{"compound": "Ta2Mo2C3", "space_group": "P4/nmm, #129", "method": "r2SCAN", "magnetic moment [μB/atom]": 0.00}